Simulation summary

formula & system & functional & remark & displacement of C from the lattice site [Å] \\
\hline
ZB InP & substitutional C impurity at the In site (CIn), q = -1, C displaced from the lattice site after relaxation & DFT-r2SCAN & rough, as its electronic state depends on the k-points & 0.90 \\